Relaxed structures from a DFT study of MoCl adsorbed on Mo(110) precovered with 10.7 O per nm²

They can include metastable forms and reference structures, such as a clean host or a free molecule. Learned potentials proposed many of the starting structures, and made any amorphous part.

A slab (ClMo65O12), relaxed in rev-vdW-DF2 with the first 32 atoms held:
78
Lattice="10.9074 0 0 -3.6358 10.2836 0 0 0 25" pbc="T T F"
Mo 0 0 6
Mo 2.727 0 6
Mo 5.454 0 6
Mo 8.181 0 6
Mo -0.909 2.571 6
Mo 1.818 2.571 6
Mo 4.545 2.571 6
Mo 7.272 2.571 6
Mo -1.818 5.142 6
Mo 0.909 5.142 6
Mo 3.636 5.142 6
Mo 6.363 5.142 6
Mo -2.727 7.713 6
Mo 0 7.713 6
Mo 2.727 7.713 6
Mo 5.454 7.713 6
Mo 0.909 1.285 8.226
Mo 3.636 1.285 8.226
Mo 6.363 1.285 8.226
Mo 9.089 1.285 8.226
Mo 0 3.856 8.226
Mo 2.727 3.856 8.226
Mo 5.454 3.856 8.226
Mo 8.181 3.856 8.226
Mo -0.909 6.427 8.226
Mo 1.818 6.427 8.226
Mo 4.545 6.427 8.226
Mo 7.272 6.427 8.226
Mo -1.818 8.998 8.226
Mo 0.909 8.998 8.226
Mo 3.636 8.998 8.226
Mo 6.363 8.998 8.226
Mo 4.525 2.56 10.444
Mo 3.617 5.15 10.446
Mo -2.723 7.735 10.444
Mo 2.691 7.738 10.431
Mo 5.439 7.728 10.446
Mo 2.722 0.004 10.476
Mo 5.438 0.009 10.468
Mo 8.152 0.011 10.472
Mo 10.894 0.015 10.474
Mo 1.799 2.579 10.474
Mo 7.228 2.606 10.502
Mo 9.961 2.598 10.492
Mo 0.889 5.165 10.472
Mo 6.323 5.17 10.454
Mo 9.042 5.172 10.502
Mo -0.014 7.725 10.468
Mo 2.574 3.819 12.634
Mo 4.396 6.532 12.614
Mo 6.347 9.155 12.634
Mo 0.819 1.349 12.737
Mo 3.553 1.294 12.7
Mo 6.281 1.349 12.716
Mo 8.999 1.416 12.725
Mo -0.153 3.898 12.725
Mo 5.289 3.933 12.729
Mo 1.738 6.385 12.667
Mo -0.996 6.484 12.716
Mo 7.145 6.557 12.729
Mo 0.918 8.992 12.745
Mo -1.854 9.074 12.7
Mo 3.649 9.088 12.667
Mo 7.961 4.012 12.837
O 2.246 2.244 13.893
O -0.502 2.283 13.928
O 4.95 2.285 13.873
O 7.664 2.333 13.913
O 1.349 4.782 13.866
O -1.463 4.851 13.913
O -2.322 7.426 13.873
O 0.498 7.352 13.886
O -0.43 9.945 13.897
O 2.324 9.934 13.886
O -3.185 9.989 13.893
O 5.03 9.989 13.866
Mo 5.831 5.518 14.469
Cl 3.872 6.903 15.058
